DFT results

We ran optB88-vdW//rev-vdW-DF2 on surface-bound Ni(CO)4 on aluminum-terminated NiAl(100) (remark: the same calculation in rev-vdW-DF2 missed its lab check on binding energies; some starts fell apart, so it may be short-lived) and found that its Gibbs free energy change on adsorption (harmonic) at 200 °C and 10 Pa is -0.79 eV, its Gibbs free energy change on adsorption (harmonic) at 300 °C and 10 Pa is -0.49 eV and its Gibbs free energy change on adsorption (harmonic) at 400 °C and 10 Pa is -0.19 eV. We ran r2SCAN+rVV10//rev-vdW-DF2 on CO adsorbed on Al/Cu-terminated θ-CuAl2(101) (remark: the same calculation in rev-vdW-DF2 missed its lab check on binding energies) and found that its Gibbs free energy change on adsorption (harmonic) at 200 °C and 10 Pa is 0.44 eV, its Gibbs free energy change on adsorption (harmonic) at 300 °C and 10 Pa is 0.69 eV and its Gibbs free energy change on adsorption (harmonic) at 400 °C and 10 Pa is 0.93 eV.